Al$_{2}$Se$_{5}$ (C2/m), two-dimensional structure, 1 layer | HSE06+D3 | calculated band gap: 2.4 eV
Co$_{5}$Cu(11$\bar{2}$0) (P$\bar{6}$m2), 6.2 Å film | HISS | calculated band gap: 0.0 eV
Cd$_{2}$HgS$_{2}$Se (Cmc2$_{1}$) | M08-SO | calculated band gap: 3.1 eV
Sc$_{2}$VAsO$_{8}$ (I$\bar{4}$m2) | GGA-PBEsol | calculated band gap: 3.2 eV
YNiZn$_{3}$(001) (P2$_{1}$/m), 13.0 Å film | HISS | calculated band gap: 0.0 eV
In8Sn3 (C2/m), (110) surface, 13.0 Å film | HISS | calculated band gap: 0.0 eV
Hf$_{5}$CoZn$_{4}$ (P4/mmm) | HSE06 hybrid DFT | calculated band gap: 0.0 eV
Nb3TeI7 (P3m1) | HSE06+D3(BJ) | calculated band gap: 1.2 eV
TiMoC$_{2}$(10$\bar{1}$0) (R$\bar{3}$m), 4.4 Å film | r2SCAN meta-GGA | calculated band gap: 0.0 eV
Ti$_{3}$N(10$\bar{1}$0) (R$\bar{3}$c), 4.4 Å film | r2SCAN meta-GGA | calculated band gap: 0.0 eV
LaPtGa$_{2}$, slab cut parallel to the (001) plane, about 9 Å thick (on the ordered crystal's own axes), with Al for the outermost Ga | HISS | calculated band gap: 0.0 eV
Ti$_{2}$PdCu$_{2}$(110) (P4/nmm), 6.7 Å film | HSEsol | calculated band gap: 0.0 eV
BaSr$_{2}$Cu, slab cut parallel to the (11$\bar{2}$0) plane, about 9 Å thick (on the ordered crystal's own axes), with K for the outermost Ba | r2SCAN meta-GGA | calculated band gap: 0.0 eV
V5Al2 (C2/m), (100) surface, 13.7 Å film | HSE06 hybrid DFT | calculated band gap: 0.0 eV
Tl2SeI4 (I4/mmm), (101) surface, 17.6 Å film | DFT-LDA | calculated band gap: 1.2 eV
Mg3Y3PtSi2 (P-62m), (10-10) surface, 6.2 Å film | HISS+SOC | calculated band gap: 0.0 eV
BaAu3Bi3 (P63/m), (0001) surface, 9.6 Å film | HSEsol+SOC | calculated band gap: 0.0 eV
chromium diphosphide (CrP$_{2}$) (C2/m), (100) facet, 10.6 Å film | DFT-LDA | calculated band gap: 0.0 eV
Co$_{2}$Pd(10$\bar{1}$0) (P$\bar{6}$2m), 7.8 Å film | r2SCAN meta-GGA | calculated band gap: 0.0 eV
Pd$_{8}$Cu, slab cut parallel to the (110) plane, about 12 Å thick ({100} on the underlying cubic axes), with Pt for the outermost Pd | GGA-PBEsol | calculated band gap: 0.0 eV
Sr$_{4}$Pt$_{2}$Cd$_{6}$Al$_{7}$Ga (I$\bar{4}$2m) | HSE06 hybrid DFT | calculated band gap: 0.0 eV
PdNi$_{4}$(110) (I4/m), 12.0 Å film | HSE06 hybrid DFT | calculated band gap: 0.0 eV
V$_{2}$FeS$_{4}$ (C2/m) | sX-LDA | calculated band gap: 0.0 eV
HfSn2GeO8 (Immm), (010) surface, 10.0 Å film | HSE06 hybrid DFT | calculated band gap: 2.5 eV
Zr$_{2}$Al$_{3}$ (P4/m) | GGA-PBEsol | calculated band gap: 0.0 eV
Ca$_{2}$Pd$_{2}$Bi(100) (C2/c), 19.4 Å film | HSE06 hybrid DFT | calculated band gap: 0.0 eV
iron (Fe) (P6/mmm), (11$\bar{2}$0) facet, 7.6 Å film | PBEsol+DMFT | calculated band gap: 0.0 eV [experiment: bulk Fe (Im-3m): band gap 0 eV (a metal, no gap)]
NbSn$_{2}$S$_{6}$ (P$\bar{3}$1m), two-dimensional structure, 2 layers | r2SCAN+D3(BJ) | calculated band gap: 0.0 eV
palladium(II) selenide (PdSe) (R3m), (11$\bar{2}$0) facet, 10.6 Å film | GGA-PBEsol | calculated band gap: 0.0 eV [experiment: bulk PdSe (P42/m): band gap 0.2 eV (thermal gap)]
KLiHgF$_{6}$(11$\bar{2}$0) (P312), 5.4 Å film | HSE06 hybrid DFT | calculated band gap: 1.5 eV
BaZnSn (P63/mmc), (11-20) surface, 4.6 Å film | GGA-PBEsol | calculated band gap: 0.3 eV
Sn$_{5}$GeS$_{6}$, two-dimensional structure | PBE0@PBE | calculated band gap: 2.6 eV